Simulation summary

| crystal | case | functional | remark | result |
|---|---|---|---|---|
| clean TiN(100) surface | reaction [C2H6N]* + Ru(C6H6)(chd) → [C2H6N]Ru(C6H6)* + chd (Ru(C6H6)(chd) = (benzene)(1,3-cyclohexadiene)ruthenium) at a full inhibitor layer of bis(dimethylamino)dimethylsilane (bound by SiMe2(NMe2)2 → SiC4H12N* + C2H6N*; 1.1 per nm²), less one molecule per cell,, A = 1.78 nm² per cell | rev-vdW-DF2//r2SCAN+rVV10 | not checked against measurements; from a constrained structure, not a true saddle; its electronic state is in doubt | transition-state level, with the zero of energy at the separated reactants 3.05 eV; ETS − EIS, with the adsorbed state as initial state (IS) 3.84 eV |
| amorphous Al2O3 with 7.2 OH per nm² | reaction MoCl5 → MoCl4* + Cl* at a full inhibitor layer of aniline (bound by aniline + OH* → C6H6N* + H2O; 4.5 per nm²), 1.11 nm² cell | optB88-vdW//r2SCAN+rVV10 | not checked against measurements; a structure isn't fully relaxed; from a constrained structure, not a true saddle; one patch of a glass that a learned potential made; the slab has a lower form | transition-state level, with the zero of energy at the separated reactants 3.19 eV; ETS − EIS, with the adsorbed state as initial state (IS) 3.95 eV; ΔE‡ shift of the TS level by the inhibitor (inhibited − uninhibited, best site on each) 4.78 eV |
| bare Ru(0001) | reaction Hf(MeCp)2Me(OMe) → Hf(MeCp)2(OMe)* + Me* (Hf(MeCp)2Me(OMe) = methoxo(methyl)bis(methylcyclopentadienyl)hafnium) at a full inhibitor layer of 3-hexyne (bound by hexyne → C6H9* + ½ H2; 3.2 per nm²), 1.57 nm² cell | optB88-vdW//r2SCAN+rVV10 | not checked against measurements; an unconfirmed saddle | transition-state level, with the zero of energy at the separated reactants 1.59 eV; ETS − EIS, with the adsorbed state as initial state (IS) 2.53 eV; ΔE‡ shift of the TS level by the inhibitor (inhibited − uninhibited, best site on each) 2.90 eV |
| OH-terminated amorphous SiO2 (4.1 OH nm⁻²) | reaction O-H* + Ru(tmm)(CO)3 → O-Ru(CO)3(tmm·H)* (Ru(tmm)(CO)3 = tricarbonyl(trimethylenemethane)ruthenium) at a full inhibitor layer of butyl(dimethylamino)dimethylsilane (bound by SiMe2(nBu)(NMe2) + H* → SiC6H15* + C2H7N; 2.1 per nm²), less one molecule per cell,, A = 1.45 nm² per cell | ωB97M-V//r2SCAN+rVV10 | not checked against measurements; from a constrained structure, not a true saddle; one patch of a glass that a learned potential made; the slab has a lower form | transition-state level, with the zero of energy at the separated reactants 0.74 eV; ETS − EIS, with the adsorbed state as initial state (IS) 1.48 eV; ΔE‡ shift of the TS level by the inhibitor (inhibited − uninhibited, best site on each) 0.61 eV |
| bare Mo(110) slab | reaction MoOCl4 → MoOCl3* + Cl* at a full inhibitor layer of acetylacetone (enol) (bound by Hacac → C5H7O2* + ½ H2; 3.3 per nm²), A = 1.54 nm² per cell | optB88-vdW//r2SCAN+rVV10 | not checked against measurements; an unconfirmed saddle | transition-state level, with the zero of energy at the separated reactants -0.88 eV |
| hydrogenated amorphous silicon carbonitride (SiCN:H) with 39% H (modelled as Si36N22C28H54) | reaction Si-CH3 + HBr → Si-Br + CH4 of one molecule with one Si-CH3 bond, at one 1.86 Å bond picked as typical, with the attacked Si bonded to 2 N and 2 C, and the leaving C to 3 H and 1 Si at angles of 110°, 111° and 112° to the bond | r2SCAN+rVV10 | barely checked against measurements; the glass is a bond-switching model; probably about 0.2 eV too low, to judge by coupled cluster on molecules | TS energy (relative to the isolated molecule and bare glass) 1.05 eV; Ea (from the molecule's lowest state next to the bond) 1.32 eV |
| OH-terminated amorphous HfO2 (6.7 OH nm⁻²) | reaction [C4H10O3P]H* + Ru(EtCp)2 → [C4H10O3P]Ru(EtCp)* + EtCpH (Ru(EtCp)2 = bis(ethylcyclopentadienyl)ruthenium) at a full inhibitor layer of butylphosphonic acid (bound by BuPO3H2 + OH* → PC4H10O3* + H2O; 3.3 per nm²), A = 1.19 nm² per cell | r2SCAN+rVV10 | not checked against measurements; from a constrained structure, not a true saddle; one patch of a glass that a learned potential made | transition-state level, with the zero of energy at the separated reactants 2.04 eV; ETS − EIS, with the adsorbed state as initial state (IS) 2.82 eV |
| hydroxylated m-ZrO2(-111) surface (4.5 bridging OH/nm²) | reaction O-H* + MoO2Cl2 → O-MoO2Cl* + HCl at a full inhibitor layer of acetic acid (bound by AcOH + OH* → C2H3O2* + H2O; 4.5 per nm²), less one molecule per cell,, A = 1.33 nm² per cell | r2SCAN+rVV10 | not checked against measurements | transition-state level, with the zero of energy at the separated reactants -0.81 eV; ETS − EIS, with the adsorbed state as initial state (IS) 1.33 eV; ΔE‡ shift of the TS level by the inhibitor (inhibited − uninhibited, best site on each) 1.37 eV; net reaction energy with reactants and products at infinite separation -0.84 eV |